{"formula": "OsGaTl", "sg": "I4mm", "xc": "PET-OMat-S (machine-learned potential)", "bulk modulus B0 [GPa]": 84}
{"formula": "Mo2Co3Cu", "sg": "R-3m", "xc": "r2SCAN meta-GGA", "remark": "doubtful: the cells may be in different spin or electronic states, so their differences needn't come from the stated change", "elastic stiffness coefficient c33 [GPa]": 359.6, "elastic stiffness coefficient c44 [GPa]": 75.64}
{"formula": "W2Ta3", "sg": "C2/m", "xc": "SevenNet-0 (machine-learned potential)", "heat of formation [eV/atom]": -0.16}
{"formula": "tetragonal Y3Sc2AlN6", "sg": "#123", "xc": "DFT (PBEsol)", "remark": "without LO-TO splitting", "highest-frequency Γ mode without LO–TO splitting [1/cm]": 733}